Calculated properties

When an N atom (in H6HfN3; bonded to 2 H and Hf; accepting an H bond from N; one of 3 alike) of the adsorbed product of the step N-Hf(NH2)2(NEtMe)* + NH3 → N-Hf(NH2)3* + HNEtMe (earlier: Hf(NEtMe)4 binds at N-H and loses NEtMe as HNEtMe, then NH3 replaces the grafted group's NEtMe with NH2, releasing HNEtMe (twice)) on β-Si3N4(0001) with 6.0 NH2 and 6.0 NH per nm² (coverage 0.67 per nm²) is calculated with r2SCAN ΔSCF on r2SCAN+rVV10 geometries (remark: not checked against measurements; the product may have lower forms), the E<sub>B</sub>(N 1s) − E<sub>B</sub>(N 1s of N bonded to 3 H in gas-phase NH<sub>3</sub>) is -4.23 eV, the N 1s XPS shift due to initial-state effects, relative to N with 3 bonded H neighbors in NH<sub>3</sub> vapor is -1.69 eV and the screening contribution to the N 1s binding energy shift with respect to N bound to 3 H atoms in gaseous NH<sub>3</sub> is -2.54 eV.
We ran r2SCAN ΔSCF on r2SCAN+rVV10 geometries on an N atom (in a molecule with no bond to the surface; bonded to 2 C and Hf; one of 3 alike) of intact adsorbed HfCp(NMe2)3 on SiO<sub>2</sub> (amorphous, 4.1 surface OH per nm²) (coverage 0.69 × 10¹⁴ cm⁻²) (remark: not checked against measurements; one small patch, and a learned potential made the glass; the surface is metastable, as it has a lower form; at best metastable, as a reacted form is lower) and found that its N 1s core-level shift relative to N bonded to 2 C and one Hf in gas-phase CpHf(NMe2)3 is 0.47 eV, its initial-state N 1s CLS (ref.: N bonded to 2 C and Hf in gas-phase HfCp(NMe2)3) is 1.11 eV and its relaxation contribution to the N 1s XPS chemical shift relative to nitrogen bonded to 2 C and one Hf in gas-phase tris(dimethylamido)cyclopentadienylhafnium is -0.64 eV.
We ran PBEsol ΔSCF on r2SCAN+rVV10 geometries on an N atom (bonded to 2 C and Sn; one of 2 alike) of intact adsorbed Sn(NMe2)4 on HfO<sub>2</sub> (amorphous, 6.7 surface OH per nm²) (coverage 0.84 × 10¹⁴ cm⁻²) (remark: not checked against measurements; one small patch, and a learned potential made the glass; at best metastable, as a reacted form is lower; a bond of the surface opens) and found that its N 1s CLS w.r.t. N coordinated to 2 C and 1 Sn in a free Sn(NMe2)4 molecule is -0.90 eV.
When an N atom (in C8H20N2Si; bonded to 2 C and Si, and to Ru of the surface) of reacted SiH2(NEt2)2 (split into C8H20N2Si (on Ru) and 2 × H (on Ru)) on clean Ru(0001) (coverage 0.63 × 10¹⁴ cm⁻²) is calculated with r2SCAN ΔSCF on r2SCAN+rVV10 geometries (remark: not checked against measurements; other products may be lower), the core-level N 1s binding-energy shift (relative to N bonded to 2 C and Si in gaseous SiH2(NEt2)2, after adding the adsorbate-free surface's work function) is 0.30 eV, the initial-state part of the N 1s shift (relative to N bonded to 2 C and Si in gaseous SiH2(NEt2)2, after adding the adsorbate-free surface's work function) is 2.85 eV and the final-state (screening) part of the N 1s shift (relative to N bonded to 2 C and Si in gaseous SiH2(NEt2)2, after adding the adsorbate-free surface's work function) is -2.55 eV.
We ran r2SCAN ΔSCF on the hydrogen-fluorine pair (H<sub>i</sub>–F<sub>i</sub>) in α-GaN (charge 0, atom: N with 1 H at 1.01 Å, 3 Ga at 1.89 to 1.97 Å and 1 F at 2.31 Å, 1.0 Å from the defect) (remark: such values missed their lab check) and found that its change in nitrogen 1s binding energy from its perfect-crystal value is 0.51 eV, its initial-state contribution to the N 1s core-level shift relative to the perfect crystal is 0.03 eV and its final-state term of the N 1s CLS (referenced to the defect-free bulk) is 0.48 eV.